First-principles data

MEAM (force field) predicts that the orthorhombic Fe₃Co₂Ni (010) surface (No. 65) (t_film = 17.5 Å) has a specific surface energy of 2.27 J/m².
WC predicts that the (010) surface of PdAuSn8 (C222) (5.9 Å film) (remark: doubtful: it includes the strain energy of another functional's geometry) has a specific surface energy of 0.41 J/m².